DFT results

bare θ-TaN(0001), ending in Ta, surface Ta atom (bonded to H and 3 N, and to Si of the adsorbate; level with the adsorbate-free surface's top heavy atom) beside reacted SiMe3(NMe2) (split into C4H12NSi (on Ta), CH2 (on Ta) and H (on Ta)), adsorbed at an areal density of 1.12/nm² by RPBE ΔSCF on r²SCAN+rVV10 geometries (remark: its lab check passed, but had no case like this; the surface is metastable, as it has a lower form; other products may be lower) -> Ta 4f7/2 core-level shift with respect to the substrate line -0.81 eV
(101) surface of α-cristobalite SiO$_2$ with a single-silanol density of 4.9 nm⁻², Ta atom (bonded to 5 Br, and to O of the surface) of intact adsorbed TaBr5, adsorbed at an areal density of 0.61/nm² by HSE06 ΔSCF on r²SCAN+rVV10 geometries (remark: not checked against measurements; less sure for a transition metal in a compound) -> Ta 4f7/2 binding energy shift relative to Ta bonded to 5 Br in gas-phase TaBr$_5$ -0.79 eV
amorphous HfO$_2$ with a surface OH density of 6.7 nm⁻², Ta atom (in Cl4Ta; bonded to 4 Cl, and to 2 O of the surface) of the adsorbed product of the step O-H* + TaCl5 → O-TaCl4* + HCl, adsorbed at an areal density of 0.84/nm² by HSE06 ΔSCF on r²SCAN+rVV10 geometries (remark: not checked against measurements; one small patch, and a learned potential made the glass; the product may have lower forms; less sure for a transition metal in a compound) -> Ta 4f7/2 binding energy shift relative to Ta bonded to 5 Cl in gas-phase TaCl$_5$ -2.60 eV